Computed values

## Au2Nb3 in I4/mmm, tetragonal, +3% uniaxial strain along [001], other dimensions held
PET-OMAD-S (machine-learned potential) results
E(ε) − E(0): 11.97 meV atom⁻¹
σ_uniaxial (tensile > 0): 7.079 GPa

## GdI3, 2D form
EV93 results
EA: 4.34 eV

## ordered Cd0.5Mg0.5S0.5Se0.5 in R3m, rhombohedral
hybrid DFT (HSE06) results
E_f: -1.11 eV atom⁻¹

## Ir2FeNb in P4/mmm, tetragonal
DFT (PBEsol) results
bulk modulus B: 290 GPa

## MoSrS3 in Pm-3m, cubic
hybrid DFT (HSE06) results
E_f: -0.97 eV atom⁻¹

## Na3SF in Pm-3m, cubic
DFT (r2SCAN) results
atomic volume: 16.7 Å³/atom

## ordered Cs2Rb2Zn0.5Hg0.5Bi2 in C2/m, monoclinic, at 1 GPa
r²SCAN+D3(BJ) results
average electron effective mass: 0.26 m_e

## Ga2Al2BaO7 in P63/m, hexagonal, at 3 GPa
DFT (r2SCAN) results
average electron effective mass: 0.39 m_e

## Co2LaP in Cmmm, orthorhombic, no spin
GAM results
remark: doubtful: it includes the strain energy of another functional's geometry
energy difference ΔE relative to the calculation started from ferromagnetic (FM) order: 7.86 meV per Co atom

## ordered VS0.4Se0.8Te0.8 in P3m1, trigonal, on the lattice of Sn5S2Se4Te4
rev-vdW-DF2 results
N(E) within ~0.4 eV of EF: 1.029 states/eV per atom
spin polarization P close to the Fermi level: 72.34 %
highest spin magnetic moment among all atomic sites: 1.625 Bohr magnetons

## 2H-CuYO2, +1.2% biaxial strain in the (10-10) plane
LAK results
remark: doubtful
average electron effective mass: 0.76 m_e

## IrLaMgGe2 in I-4m2, tetragonal
hybrid DFT (HSE06) results
calculated E_gap: 0.00 eV

## Cu2Ge in P4/nmm, tetragonal
DFT-LDA results
E_f: 0.02 eV atom⁻¹

## rhombohedral MoLu6O12 in R-3, rhombohedral, -3% uniaxial strain along [0001]
DFT (r2SCAN) results
strain averaged over the two transverse directions: 0.790 %

## Al4ZnSb4S in R3m, rhombohedral
rev-vdW-DF2 results
harmonic average of the effective mass of holes over crystal directions: 0.185 m_e

## SmMn2Ge2 in I4/mmm
HISS results
N(E) within ~0.2 eV of EF: 0.206 states/eV per atom
spin polarization P close to the Fermi level: -21.17 %
highest spin magnetic moment among all atomic sites: 5.100 Bohr magnetons

## Ni3Co3Ru in R3m, rhombohedral, +1.5% biaxial strain in the (0001) plane
DFT (r2SCAN) results
atomic volume: 11.5 Å³/atom

## C17H15NS4 in P1, triclinic
HSE06+D3(BJ) results
calculated smallest valence-to-conduction band gap at the same k-point: 1.734 eV

## ScP in P63/mmc, hexagonal
TM results
N(E) within ~0.2 eV of EF: 0.157 states/eV per atom
⟨vF⟩: 4.964 10⁵ m/s

## ordered CoAl0.5In0.5 in P-3m1, trigonal
DFT-LDA results
magnetic moment per atom: 0.07 Bohr magnetons per atom

## USb2 in P4/nmm, tetragonal
PBEsol+SOC results
remark: not the ground state
magnetic moment per atom: 0.45 Bohr magnetons per atom

## WTi2IrO8 in Cmm2, at 15 GPa
PET-OMat-S (machine-learned potential) results
atomic volume: 10.5 Å³/atom

## YLuAl2O6 in P-3m1
HSE06+BSE results
refractive index at 589 nm including excitonic effects: 1.980

## BaNb2O6 in Pmma, +1.6% biaxial strain in the (010) plane, other dimensions held
DFT (PBEsol) results
remark: doubtful: the result may have an error that comes from the set-up or the analysis
average electron effective mass: 0.63 m_e